Ca6In2N [Fm-3m, cubic] | r2SCAN meta-GGA | volume 28.1 Å³/atom
Ca2Cu4AlGe3 [P-4m2, tetragonal] | r2SCAN meta-GGA | volume 17.1 Å³/atom
NiIr2Cu [P4mm, tetragonal] | r2SCAN meta-GGA | volume 12.7 Å³/atom
CsTlCo2Br8 [P-1, triclinic] | r²SCAN+U+rVV10 | volume 34.0 Å³/atom